Computed values

Formula  System  Functional  Remark  Result
gas-phase dissociative electron attachment e⁻ + Al(tBu)3 → Al(tBu)2 + tBu⁻  -  r2SCAN-D4//ωB97X-D3(BJ)  not checked against measurements  thermochemical threshold energy at 0 K 2.66 eV
Si3N4 on Si(001)  Si atom (bonded to 4 N at 1.69 to 1.80 Å; 4.3 Å into the amorphous Si3N4 from the interface) in a stack  PBEsol ΔSCF on HSE06 geometries  atoms' shifts narrowly missed their lab check; one small model of the interface; the frozen core made Si's shifts 12% too large in test molecules; includes this model's interface dipole  core-level Si 2p binding-energy shift (relative to the mean line inside the Si) 2.73 eV; initial-state part of the Si 2p shift (relative to the mean line inside the Si) 1.42 eV; final-state (screening) part of the Si 2p shift (relative to the mean line inside the Si) 1.31 eV